HSE06 ΔSCF on r²SCAN+rVV10 geometries predicts that a surface Zr atom (bonded to 6 O; 1.9 Å below the adsorbate-free surface's top heavy atom) beside the adsorbed product of the step O-H* + (O)2Zr(NMe2)2* → (O)3Zr(NMe2)* + HNMe2 (earlier: Zr(NMe2)4 binds at O-H and loses NMe2 as HNMe2, then the grafted group loses NMe2 as HNMe2 to another O-H) on hydroxylated m-ZrO2(-111) slab with 4.5 bridge-bonded OH per nm² of surface (surface concentration Γ = 0.75 nm⁻²) (remark: its lab check passed, but had no case like this; its calibration, in a metal, may not carry over; the product may have lower forms; less sure for a transition metal in a compound) has a BE(Zr 3d5/2) relative to E_vac of the surface prior to adsorption (single-line experimental calibration) of 186.09 eV.